Computed values

Within r²SCAN+U, Y₄CoCr₃O₁₂ (P1̄, no. 2) is found to have a modulus of rigidity of 105 GPa, a Young's modulus (Y) of 269 GPa, a Poisson's coefficient ν of 0.28, a D_calc of 5.86 g cm⁻³, a B of 204 GPa and an elastic anisotropy index Aᵁ of 0.15.

Within r2SCAN, HfTiSi₂As₂ (P4mm, no. 99) is found to have a modulus of rigidity of 93.4 GPa, a Young's modulus (Y) of 227 GPa, a Poisson's coefficient ν of 0.21, a D_calc of 7.17 g cm⁻³, a B of 132 GPa and an elastic anisotropy index Aᵁ of 0.25.

Ca₂Ru₂BP₂ (C2/m, no. 12) was studied in r2SCAN, where its modulus of rigidity equals 45.8 GPa, its Young's modulus (Y) equals 118 GPa, its Poisson's coefficient ν equals 0.29, its D_calc equals 4.74 g cm⁻³, its B equals 90.2 GPa and its elastic anisotropy index Aᵁ equals 0.71.

CdAl₂Cl₈ (Pc, no. 7) was studied in r²SCAN+rVV10, where its modulus of rigidity equals 7.3 GPa, its Young's modulus (Y) equals 18.7 GPa, its Poisson's coefficient ν equals 0.28, its D_calc equals 2.59 g cm⁻³, its B equals 13.3 GPa and its elastic anisotropy index Aᵁ equals 0.38.

calcium gallate (CaGa₂O₄) (Pbcm, no. 57) was studied in r2SCAN, where its modulus of rigidity equals 61.3 GPa, its Young's modulus (Y) equals 149 GPa, its Poisson's coefficient ν equals 0.21, its D_calc equals 4.91 g cm⁻³, its B equals 69.4 GPa and its elastic anisotropy index Aᵁ equals 1.4.

Within r2SCAN, FeRuIrAl (F4̄3m, no. 216) is found to have a modulus of rigidity of 135 GPa, a Young's modulus (Y) of 342 GPa, a Poisson's coefficient ν of 0.27, a D_calc of 11.7 g cm⁻³, a B of 246 GPa and an elastic anisotropy index Aᵁ of 0.13.

SrGa₂B₂O₇ (Cmcm, no. 63) was studied in r2SCAN, where its modulus of rigidity equals 39.2 GPa, its Young's modulus (Y) equals 103 GPa, its Poisson's coefficient ν equals 0.31, its D_calc equals 4.29 g cm⁻³, its B equals 89.4 GPa and its elastic anisotropy index Aᵁ equals 1.6.

Dy₅Pd₂In₄ (Pbam, no. 55) was studied in r2SCAN, where its modulus of rigidity equals 38.0 GPa, its Young's modulus (Y) equals 97.3 GPa, its Poisson's coefficient ν equals 0.28, its D_calc equals 9.31 g cm⁻³, its B equals 73.6 GPa and its elastic anisotropy index Aᵁ equals 0.38.

Within r2SCAN, Ti₂CrMn₅B₂ (P4/mbm, no. 127) is found to have a modulus of rigidity of 115 GPa, a Young's modulus (Y) of 268 GPa, a Poisson's coefficient ν of 0.17, a D_calc of 6.51 g cm⁻³, a B of 134 GPa and an elastic anisotropy index Aᵁ of 0.44.

Within r2SCAN, Ta₄GaC₂ (Cmcm, no. 63) is found to have a modulus of rigidity of 113 GPa, a Young's modulus (Y) of 294 GPa, a Poisson's coefficient ν of 0.30, a D_calc of 14.2 g cm⁻³, a B of 250 GPa and an elastic anisotropy index Aᵁ of 0.90.

Sc2RuPt3Si4 (P-4m2) was studied in r2SCAN, where its modulus of rigidity equals 61.3 GPa, its Young's modulus (Y) equals 165 GPa, its Poisson's coefficient ν equals 0.35, its D_calc equals 9.19 g cm⁻³, its B equals 182 GPa and its elastic anisotropy index Aᵁ equals 0.21.

CoPd₇ (Fm3̄m, no. 225) was studied in r2SCAN, where its modulus of rigidity equals 65.1 GPa, its Young's modulus (Y) equals 175 GPa, its Poisson's coefficient ν equals 0.34, its D_calc equals 11.4 g cm⁻³, its B equals 182 GPa and its elastic anisotropy index Aᵁ equals 0.75.